Simulation summary

[r²SCAN+SOC] orthorhombic Ga₄NP₂Sb (Pmm2, no. 25): N(E) within ~0.4 eV of E_F = 0.115 states/eV per atom
[optB88-vdW] Ti₂GaC MAX phase (P6₃/mmc, no. 194): N(E) within ~0.4 eV of E_F = 0.403 states/eV per atom
[DFT (LDA)] PdCuBr6 (C2/m): N(E) within ~0.4 eV of E_F = 0.652 states/eV per atom
[DFT (PBEsol)] LiMgSc8Ag2Zn4 (P2/m): N(E) within ~0.4 eV of E_F = 0.979 states/eV per atom, formation energy referenced to the R3̄m phases of MgSc₄AgZn₂ and LiSc₄AgZn₂ = -0.233 meV per atom